| crystal | symmetry | functional | remark | conduction-band effective mass [m0] |
|---|---|---|---|---|
| hexagonal RbIBr2 | P6_3/mmc, #194 | HSE | - | 0.76 |
| CuAu3I4 | P-43m | r²SCAN | - | 0.06 |
| orthorhombic NaMgVO4 | Cmcm, #63 | LDA+U | doubtful | 5.96 |
| hexagonal HgSnS2 | P6_3mc, #186 | r²SCAN+rVV10 | - | 0.27 |